Crystal & Case & Method & Remark & Result \\
\hline
otherwise Br-terminated Si(001)-(2×1) & reaction SiH3CH3(g) → SiH2CH3* + H* (dissociative adsorption) at the two atoms of one dimer (bare Si and bare Si), slab model with a 2.36 nm² lateral cell & HSE06-D3(BJ)//r²SCAN+rVV10 & r2SCAN+rVV10 missed its lab check on barriers & energy barrier measured from the adsorbed state 0.30 eV; relative energy of the transition state (zero = separated reactants) -0.62 eV; barrier for the reverse reaction 1.96 eV \\
wurtzite ZnO & Cl at an interstitial site & DD-RSH-CAM & a lower state may be missing; a further charge may be stable; this method missed its lab check & maximum stable charge state 1 e; minimum stable charge q_min -1 e \\
RP-phase Sr3Ti2O7 with 1 Zr_Ti per 2 f.u. & stress-free, space group C2, the ideal Ruddlesden-Popper cell's axes a ≤ b & r²SCAN+rVV10 & this method missed its lab check; the cell is polar, so this may be a frozen ferroelectric's response & soft-mode frequency ωs in the a direction 48 1/cm; ω_soft (E ∥ b) 60 1/cm; frequency of the soft mode polarized along c 199 1/cm; fractional soft-mode contribution to ε_ion along a 0.10; fraction of the b-axis ionic permittivity due to the soft mode 0.23; fractional soft-mode contribution to ε_ion along c 0.22 \\
unimolecular decomposition MoCl(CO)2⁻ → CO + MoCl(CO)⁻ in vacuum & - & ωB97M-V//ωB97X-D3(BJ) & not checked against measurements & dissociation energy D_0 2.14 eV \\
one Cr atom on a free-standing octahedral (1T) HfSe2 monolayer missing one Se atom from its upper face & - & HSE06+rVV10 on r²SCAN+rVV10 geometries & the same calculation in r2SCAN+rVV10 missed its lab check; may not be converged & energy at the top of the pass-through barrier, relative to the atom far from the sheet -0.97 eV; transition-state energy of through-layer migration, adatom on the pristine layer as reference 1.07 eV \\
an isolated pair of neutral Ru and Re atoms & lowest electronic state found, relative to the separate atoms & scalar-relativistic ωB97M-V & not checked against measurements & interatomic potential energy U(r) at r = 0.35 Å 10939.3 eV; interatomic potential energy U(r) at r = 0.4 Å 7488.8 eV; interatomic potential energy U(r) at r = 0.45 Å 5200.5 eV; interatomic potential energy U(r) at r = 0.5 Å 3665.7 eV; interatomic potential energy U(r) at r = 0.6 Å 1964.2 eV; interatomic potential energy U(r) at r = 0.7 Å 1122.2 eV \\
third intermediate in the aqueous cleavage of the Si-N bond of Si(NH2)3-NHSi(OH)3 (a cluster model of silicon nitride) by H3PO4 & 3 further explicit waters, etchant at 1 mol/L, associative path; at this point: adduct & B3LYP-D4/C-PCM & - & Si–N(leaving group) distance 1.975 angstrom; new Si–O bond length 1.684 angstrom; ∠(new ligand–central atom–leaving group) 90 ° \\
isolated slab with 6 metal-atom layers built from bulk ferroelectric Pca21 HfO2 in the (001) orientation & polar axis c, 1×2 cell, with 2 × (OH⁻ added on the positive face and H⁺ added on the negative face), doped with 1 Nb for Hf and 1 N for O per 52 Å² cell, dopants in the outermost cation layer at the polarization's positive face & LDA on r²SCAN+rVV10 geometries & the same calculation in r2SCAN+rVV10 missed its lab check; includes a lasting rearrangement of the host & segregation energy from the film's middle (negative if favorable) -1.090 eV per Nb \\